Computed values

* MoSe3 (space group P21/c): HISS calculated band gap Eg 0.00 eV
* strontium palladium gold nitride (Sr2PdAuN) (space group P4/mmm): DFT-PBEsol (remark: doubtful; without LO-TO splitting) maximum zone-center phonon frequency (no LO-TO splitting) 684 cm⁻¹
* CdAlSbSe (space group R3m): SevenNet-l3i5 (machine-learned potential) Hill-averaged shear modulus GH 15.70 GPa, Hill-averaged Young's modulus 41.96 GPa, C11 65.76 GPa, C12 33.44 GPa, C13 28.10 GPa, C33 73.57 GPa
* BaSrICl3 (space group R3m): DFT-PBEsol relative permittivity εr (electronic contribution, averaged over directions) 3.204, n∞ (orientational average) 1.790, Δn (ne − no) -0.007